crystal & space group & case & functional & remark & result \\
\hline
TiSn3O8 & Immm & - & revTPSS & doubtful & mean electron effective mass 0.41 electron masses \\
Sc2Se3 & P2_1/m & (010) surface, t_film = 3.8 Å & DFT-HSE06 & - & surface energy 0.4 J/m² \\
CdPo & F-43m & (110) surface, t_film = 7.1 Å & DFT (LDA) & - & electron affinity 4.2 eV \\
AuAl & P-6m2 & Ge substituting for Al, 1 in 12 & DFT-HSE06 & - & density of states within about 0.4 eV of the Fermi level 0.235 states/eV per atom \\
La2Au3ZnGa4 & P-4m2 & neutral La-on-Ga antisite (site 3 of 3), 30-atom cell & DFT-r2SCAN & - & mean outward shift of the defect site's first shell of neighbours 0.357 Å; largest shift of a host atom 0.513 Å \\
Sr3ScTa2O9 & P-3m1 & - & DFT-PBEsol & - & density of states within about 0.4 eV of the Fermi level 0.183 states/eV per atom \\
VO & P4/nmm & (001) surface, 8.9 Å film & SevenNet-l3i5 (machine-learned potential) & doubtful & surface energy 1.1 J/m² \\
Au8Zn2Sn & C2/m & (001) surface, t_film = 12.8 Å & optB88-vdW & doubtful: it includes the strain energy of another functional's geometry & surface energy 1.0 J/m² \\
Cu3AsS3Se & Cm & Cd at the Cu position (CdCu) (site 1 of 2), 1/12 substitution & r2SCAN+D3(BJ)-ATM & - & density of states within about 0.4 eV of the Fermi level 0.237 states/eV per atom \\
NbRuPt2 & P4/mmm & - & DFT-PBEsol & - & formation energy -0.6 eV per atom \\
Cu2InO4 & I41/a & neutral In-on-Cu antisite, 28-atom cell, from the pure elements & DFT (LDA) & doubtful: it includes the strain energy of another functional's geometry & formation energy -1.0 eV \\
FeCo3Ga4 & P4/mmm & - & DFT-HSE06 & doubtful & formation energy -0.1 eV per atom \\
Nb8Mn & I4/mmm & - & DFT-PBEsol & - & lowest optical phonon at the zone centre (negative if imaginary) 101.7 cm⁻¹ \\
Pt3Ag & I4/mmm & - & LDA (VWN) & - & density of states within about 0.4 eV of the Fermi level 1.128 states/eV per atom \\
SrNa2SeS & C2/m & - & PBEsol+D3(BJ) & - & hole mass (harmonic mean over directions) 0.708 m_e \\
Si5C & P2/m & As at the C position (AsC), 1/4 substitution & DFT-r2SCAN & - & density of states within about 0.4 eV of the Fermi level 0.088 states/eV per atom \\
BaSbO3 & R-3 & - & vdW-DF-C09 & - & volume 15 Å³ per atom \\
KNa2P & Fm-3m & (110) surface, 12.7 Å film & vdW-DF-cx & doubtful: it includes the strain energy of another functional's geometry & surface energy 0.5 J/m² \\
LaMn2SiN & Cmcm & Fe substituting for Mn, 1 in 12 & DFT-PBEsol & not the ground state & density of states within about 0.4 eV of the Fermi level 0.755 states/eV per atom; spin polarisation near the Fermi level -12.58 %; net spin moment of the cell 13.19 μB; largest spin moment on one atom 1.424 μB \\
TiVIn & I4mm & - & DFT-HSE06 & - & density of states within about 0.4 eV of the Fermi level 0.275 states/eV per atom; spin polarisation near the Fermi level -52.92 %; shear modulus (Hill average) 76.35 GPa; Young's modulus (Hill average) 184.9 GPa; largest spin moment on one atom 2.196 μB; energy of mixing from V2In and Ti2In in the I4/mmm structure -153.5 meV/atom \\
LaScO2Se & Cmcm & - & r2SCAN+rVV10 & - & computed band gap 2.6 eV \\
InGaAl2N4 & C2/m & - & evGW0@r2SCAN & - & computed widest gap near the Fermi level 3.425 eV; computed gap between filled and empty levels 3.425 eV \\
Sr3Au2Sn4 & C2/m & - & SOGGA & - & density of states within about 0.4 eV of the Fermi level 0.405 states/eV per atom \\
In2MnZnF6 & Fm-3m & Cd at the Zn position (CdZn), 1/4 substitution & DFT-r2SCAN & - & lattice constant a 8.443 Å; mean distance from the doped site to its 6 nearest neighbours 2.222 Å; change in volume per atom 3.517 % \\